DFT results

Calculations on YAgIn$_6$ (space group Cmmm) with r2SCAN yield a worst-axis ρ$_{0λ}$ of 15.5 ×10⁻¹⁶ Ω m².
With r2SCAN, we obtain for ordered Mg$_{0.5}$Zn$_{2.5}$Ga$_4$ (space group I$\bar{4}$) a worst-axis ρ$_{0λ}$ of 34.7 ×10⁻¹⁶ Ω m².
Calculations on Ba$_2$RhAuN (space group P4/mmm) with r²SCAN+rVV10 yield a worst-axis ρ$_{0λ}$ of 27.9 ×10⁻¹⁶ Ω m².
With r2SCAN, we obtain for Ba2ZnAl4Si3 (space group P-4m2) a worst-axis ρ$_{0λ}$ of 181 ×10⁻¹⁶ Ω m².
Calculations on PtAl (space group C2/m) with r2SCAN yield a worst-axis ρ$_{0λ}$ of 41.6 ×10⁻¹⁶ Ω m².
Calculations on Hf$_2$Mn (space group Cmcm) with r2SCAN yield a worst-axis ρ$_{0λ}$ of 26.0 ×10⁻¹⁶ Ω m² and a current spin polarisation P of -13 %.
Calculations on Mg$_3$Zr$_5$ (space group Pmm2) with r2SCAN yield a worst-axis ρ$_{0λ}$ of 69.7 ×10⁻¹⁶ Ω m².
Calculations on Sc$_3$Ru$_2$Rh (space group P4/mmm) with r2SCAN yield a worst-axis ρ$_{0λ}$ of 10.4 ×10⁻¹⁶ Ω m².
Calculations on Y$_2$Ni (space group C2/m) with r2SCAN yield a worst-axis ρ$_{0λ}$ of 37.1 ×10⁻¹⁶ Ω m² and a current spin polarisation P of 8 %.
With r²SCAN+rVV10, we obtain for Ba$_7$PdBi$_2$O$_2$ (space group I4/mmm) a worst-axis ρ$_{0λ}$ of 396 ×10⁻¹⁶ Ω m² and a current spin polarisation P of 14 %.
Calculations on MgIrGe$_2$ (space group Cmcm) with r2SCAN yield a worst-axis ρ$_{0λ}$ of 25.5 ×10⁻¹⁶ Ω m².
With r2SCAN, we obtain for YRhIn$_4$Ga (space group P4/mmm) a worst-axis ρ$_{0λ}$ of 23.4 ×10⁻¹⁶ Ω m².
Calculations on Y$_3$ZnIn$_2$ (space group P4/mmm) with r2SCAN yield a worst-axis ρ$_{0λ}$ of 35.8 ×10⁻¹⁶ Ω m².
With r2SCAN, we obtain for Sc$_3$Rh$_3$Ga$_8$ (space group Immm) a worst-axis ρ$_{0λ}$ of 25.9 ×10⁻¹⁶ Ω m².
With r2SCAN, we obtain for CoRuTe$_4$ (space group P2$_1$/c) a worst-axis ρ$_{0λ}$ of 68.8 ×10⁻¹⁶ Ω m² and a current spin polarisation P of 74 %.
Calculations on BaIn (space group Cmcm) with r2SCAN yield a worst-axis ρ$_{0λ}$ of 69.3 ×10⁻¹⁶ Ω m².